Al2AsP (space group R3m), biaxially strained by -0.5% in the (0001) plane / GW (G₀W₀@PBE) / theoretical smallest direct gap 2.949 eV